DFT results

r²SCAN predicts that BaAg2Al2 [P4/nmm] has a calculated energy band gap of 0.00 eV.

HSE06+D3(BJ) gives Pt5Se7Te3 [Cm] a calculated energy band gap of 0.00 eV.